We ran DFT (r2SCAN) on Ru2Co2NiRh (Pmm2) (remark: doubtful: it includes the strain energy of another functional's geometry) and found that its mixing enthalpy with respect to Pmm2 RuCoNi and Pmm2 RuCoRh is -0.541 meV atom⁻¹.